Calculated properties

transition-state theory on HSE06-D3(BJ)//r2SCAN+rVV10 run on amorphous SiO2 with 4.1 OH per nm², bis(cyclopentadienyl)dihydridomolybdenum adsorbed on a full inhibitor layer of bis(dimethylamino)dimethylsilane (bound by SiMe2(NMe2)2 + H* → SiC4H12N* + C2H7N; 2.1 per nm²), less one molecule per cell,, 1.45 nm² cell (remark: not checked against measurements; one patch of a glass that a learned potential made; the reference layer relaxed to a lower form; the slab has a lower form; with estimated vibrations) finished: k_B T² d ln k_des/dT for molecular desorption at 250 °C = 0.76 eV, log10 of the first-order rate constant for molecular desorption in s⁻¹ at 150 °C = 7.9, log10 of the first-order rate constant for molecular desorption in s⁻¹ at 250 °C = 9.7, log10 of the first-order rate constant for molecular desorption in s⁻¹ at 350 °C = 10.9